When Hf8Ag2CuNi (I4/mmm, No. 139) is calculated with HSE, the volume is 20 Å³/atom.
We ran GGA-PBEsol on Ir2ZnAl (I4/mmm) and found that its volume is 13 Å³/atom.
When Ba6MgZnS8 (R32) is calculated with r²SCAN, the volume is 30 Å³/atom.
When BaMgBiH (P4/nmm, No. 129) is calculated with SevenNet-l3i5 (machine-learned potential), the volume is 28 Å³/atom.